DFT results

Calculations on trigonal OsTa2 in P-3m1 with DFT-r2SCAN yield a D_calc of 18.59 g cm⁻³, a mean nearest-neighbor separation of 2.756 Å, a lattice parameter a of 4.534 Å, a c-axis lattice parameter of 5.541 Å and an average distance from the Ta site to its 8 nearest neighbors of 2.775 Å.
Calculations on tetragonal Zr2N in P42/mnm with DFT-PBEsol yield a D_calc of 6.915 g cm⁻³, a mean nearest-neighbor separation of 2.249 Å, a lattice parameter a of 5.368 Å, a c-axis lattice parameter of 3.274 Å and an average distance from the Zr site to its 3 nearest neighbors of 2.251 Å.